Computed values

optB86b-vdW run on trigonal SbTe2 (P-3m1) finished: magnetic moment = 0.00 μB/atom
DFT (PBEsol) run on orthorhombic V3AsN (Cmcm) finished: magnetic moment = 0.00 μB/atom
vdW-DF-cx run on trigonal GeSb4Se7 (P-3m1) finished: magnetic moment = 0.00 μB/atom
HSE06, with r2SCAN's spin-orbit correction run on BiO2 (C2/c) finished: calculated band gap in the photodiode = 2.34 eV
r2SCAN0 run on Zn3V2O8 (Cmce) finished: formation energy = -2.20 eV/atom
DFT (r2SCAN) run on Mo3Zn2N (P4132), (110) surface finished: surface energy = 2.27 J/m2
r2SCAN+rVV10 run on tetragonal BeCN2 (I-4m2) finished: magnetic moment = 0.00 μB/atom
r2SCAN+U run on BiMnO(AsO4) (P-1), (100) surface finished: surface energy = 0.48 J/m2
DFT (r2SCAN) run on rhombohedral Zr3TaC2N2 (R-3m) finished: magnetic moment = 0.00 μB/atom
DFT (r2SCAN) run on antiperovskite Ba3SnO finished: bulk modulus = 41 GPa
Meep, on r2SCAN+U with the gap of HSE06 run on triclinic RaV13O18 (P1) finished: wire-grid extinction ratio at 193 nm = 11.2 dB, wire-grid transmittance at 193 nm = 52 %
r2SCAN+U run on rocksalt nickel oxide finished: shear modulus = 108 GPa, Young's modulus = 277 GPa [measured: shear modulus 84 GPa (298 K, fully dense), Young's modulus 220 GPa (298 K, fully dense)]
DFT (r2SCAN) run on LiNbO3-type magnesium metastannate, (0001) facet (remark: may be polar) finished: surface energy = 1.80 J/m2
DFT (r2SCAN) run on PaSc2Fe (Cmcm), (010) surface, no spin finished: work function = 3.52 eV
r2SCAN+U run on orthorhombic NH4Cu(HSeO3)2Cl (P212121) finished: density = 3.13 g/cm³, energy above competing phases = 45 meV/atom
r2SCAN+rVV10 run on orthorhombic SrSbO2Cl (Cmcm) finished: shear modulus = 31 GPa, Young's modulus = 80 GPa